Calculated properties

[vdW-DF-cx] NaLi2P (sodium lithium phosphide) [#225]: E_form = -0.58 eV atom⁻¹
[HSE] intermetallic MoV5 [#65]: E_form = -0.06 eV atom⁻¹
[HSE] NaScSTe [#9] (remark: doubtful: it includes the strain energy of another functional's geometry): E_form = -1.55 eV atom⁻¹
[r²SCAN+D3(BJ)] CsLiGa2S4 [I-4] (remark: doubtful: it includes the strain energy of another functional's geometry): E_form = -1.11 eV atom⁻¹